Computed values

C6H4ClN3 in P-1, at 1 GPa by r2SCAN+D3(BJ) (remark: doubtful) → electron band mass 3.34 mₑ
ZrSnSe₄, sheet, -0.5% in-plane biaxial strain by r2SCAN → average nearest-neighbor distance ⟨dNN⟩ 2.692 Å, distance between the outermost atomic planes 3.171 Å, shortest Zr–neighbor distance in the first coordination shell 2.690 Å, first-shell Zr bond distance (max.) 2.742 Å
Cs3TeO3F3 in R3 by SevenNet-l3i5 (machine-learned potential) → lowest q = 0 optical phonon frequency ν_opt (minus sign if imaginary) 25.93 1/cm
tetragonal HfVCoSi₂ in I4̄m2, no. 119, in the unit cell of HfZrCoSi₂ by PBEsol+DMFT → maximum dynamically screened moment of a d shell in the paramagnetic state 2.582 μB, largest equal-time local magnetic moment of any d shell 2.959 μB
InPbI3 in Cmcm by r2SCAN → formation enthalpy -0.81 eV atom⁻¹
In3GaAs2Sb2 in Pmm2, +3% biaxial strain in the (001) plane by r2SCAN (remark: doubtful: the gap is so narrow that the bands may be crossed or inverted) → calculated band gap Eg 0.03 eV
tetragonal Ba₂ScTaO₆ in P4/mmm, no. 123 by PET-OMat-S (machine-learned potential) → atomic volume 14.4 Å³/atom
tetragonal Nb₇Si in I4/mmm, no. 139 by PBEsol → density of states within about 0.2 eV of the Fermi energy 1.055 states/eV per atom